Computed values

At the HSE06 level, a F-on-S substitution (FS) (site 1 of 4) in Bi3InS6 [Cmc21] (site fraction 1/24) (remark: doubtful: it includes the strain energy of another functional's geometry) shows a substitution energy of -1.64 eV.
At the r2SCAN level, a Co-on-Bi substitution (CoBi) in rhombohedral Bi2Se3 [R-3m] (site fraction 1/14) (remark: doubtful: it includes the strain energy of another functional's geometry) shows a substitution energy of 1.52 eV.
At the MACE-MPA-0 (machine-learned potential) level, a Sb-on-Te substitution (SbTe) (next to 3 Cd and 1 Mg) in Cd3MgS3Te [Cm] (site fraction 1/4) shows a substitution energy of 1.35 eV.
At the PBEsol level, a Ge-on-Al substitution (GeAl) in AlPb2Zr5 [C2/c] (site fraction 1/4) shows a substitution energy of -1.16 eV.
At the BEEF-vdW level, an Ir-on-vanadium substitution (Ir_V) in scheelite-type LuO4V [I41/a] (site fraction 1/4) (remark: doubtful: it includes the strain energy of another functional's geometry) shows a substitution energy of 7.93 eV.
At the MS-PBEl level, a Cl-on-O substitution (ClO) (site 11 of 14) in La2O7Si2 [P1] (site fraction 1/28) (remark: doubtful: it includes the strain energy of another functional's geometry) shows a substitution energy of 5.83 eV.
At the HSE06 level, an As-on-vanadium substitution (As_V) in tetragonal IrV (site fraction 1/16) shows a substitution energy of 0.36 eV.
At the r2SCAN-L level, Cr substituting for Mo in Mo3S4 [R-3] (1 in 12) (remark: doubtful: it includes the strain energy of another functional's geometry) shows a substitution energy of 0.33 eV.
According to HSE06, a Ge-on-Ga substitution (GeGa) (site 2 of 3) in AlAs2Ga3Sb2 [P1] (site fraction 1/12) (remark: doubtful: it includes the strain energy of another functional's geometry) has a substitution energy of 1.23 eV.
According to r2SCAN, Sb substituting for S in MgHgS2 [R-3m] (1 in 14) has a substitution energy of 2.97 eV.
According to LDA, an Au-on-Be substitution (AuBe) in Be2STe3Zn2 [P-4m2] (site fraction 1/8) (remark: doubtful: it includes the strain energy of another functional's geometry) has a substitution energy of 1.36 eV.
At the r2SCAN+rVV10 level, a Bi-on-S substitution (BiS) (site 2 of 3) in Ag3PS4 [Pmn21] (site fraction 1/16) shows a substitution energy of 2.31 eV.
According to PBEsol, a Bi-on-Cu substitution (BiCu) in Cr2CuTe4 [I41/amd] (site fraction 1/4) has a substitution energy of 1.35 eV.
According to PET-OMat-S+D3(BJ) (machine-learned potential), a Br-on-I substitution (BrI) (next to 1 Ca and 2 Cd) in CaCdI4 [C2/m] (site fraction 1/24) has a substitution energy of -0.40 eV.
At the MACE-MPA-0 (machine-learned potential) level, Pb substituting for Al in Rh3Al [I4/mmm] (1 in 8) shows a substitution energy of 2.38 eV.
According to LDA, an Ag-on-Cu substitution (AgCu) in Cu2Hf [P6/mmm] (site fraction 1/24) (remark: doubtful: it includes the strain energy of another functional's geometry) has a substitution energy of 0.42 eV.
According to rev-vdW-DF2, a Rb-on-Ba substitution (RbBa) in Ag2AsBaBi [P4/nmm] (site fraction 1/8) (remark: doubtful) has a substitution energy of 1.63 eV.
According to MACE-MPA-0 (machine-learned potential), a K-on-Ba substitution (KBa) in AlBaPdSi2 [I-4m2] (site fraction 1/5) has a substitution energy of 1.43 eV.
According to PET-OMat-S (machine-learned potential), a Cu-on-Co substitution (CuCo) in Co2Y2Zn [Immm] (site fraction 1/12) has a substitution energy of -0.02 eV.
At the rev-vdW-DF2 level, a Nb-on-W substitution (NbW) in CrFeW [Imma] (site fraction 1/12) (remark: doubtful: it includes the strain energy of another functional's geometry) shows a substitution energy of -0.21 eV.
According to PET-OMAD-S (machine-learned potential), Mg substituting for Al (next to 8 Al and 2 Ga) in AlGa [Amm2] (1 in 15) has a substitution energy of 0.00 eV.
At the PBEsol level, a S-on-O substitution (SO) (2-fold site) in In2O7Ti2 [C2/m] (site fraction 1/21) shows a substitution energy of 3.80 eV.
At the r2SCAN+D3(BJ)-ATM level, a Si-on-C substitution (SiC) (site 1 of 3) in Ag2CO3 [P-6] (site fraction 1/6) (remark: doubtful: it includes the strain energy of another functional's geometry) shows a substitution energy of -2.10 eV.
According to r2SCAN, a Pd-on-Pt substitution (PdPt) (site 3 of 5) in CoPt5 [Amm2] (site fraction 1/30) (remark: doubtful: it includes the strain energy of another functional's geometry) has a substitution energy of -0.01 eV.
According to HSE06, a Zn-on-Ga substitution (ZnGa) in GaSiSr [P-6m2] (site fraction 1/8) has a substitution energy of -0.09 eV.
At the PBEsol level, a Mo-on-Ti substitution (MoTi) in AlGe2LaTi [I-4m2] (site fraction 1/5) shows a substitution energy of 1.21 eV.
According to HSE06, an Au-on-Ag substitution (AuAg) in AgO2Sr [P4/mmm] (site fraction 1/8) (remark: doubtful: the cells may differ in a second way, such as a distortion that only some of them made, so their differences needn't come from the stated change) has a substitution energy of -0.67 eV.
At the r2SCAN level, a P-on-O substitution (PO) in C2La2N4O [C2/c] (site fraction 1/6) shows a substitution energy of 7.29 eV.
At the HSE06 level, a B-on-C substitution (BC) (site 1 of 2) in CGeSi [Cm] (site fraction 1/12) shows a substitution energy of -1.30 eV.
According to PBEsol, a Mn-on-vanadium substitution (Mn_V) (next to 2 Ti, 3 V and 9 W) in Ti2V5W5 [P3m1] (site fraction 1/15) has a substitution energy of -0.21 eV.
At the HSE06 level, a Si-on-Al substitution (SiAl) in Al3Hf2Pd [P63/mmc] (site fraction 1/18) shows a substitution energy of -0.14 eV.
At the LDA level, a Ge-on-Sb substitution (GeSb) in a sheet of SbScSe3 (site fraction 1/4) (remark: doubtful: it includes the strain energy of another functional's geometry) shows a substitution energy of 0.20 eV.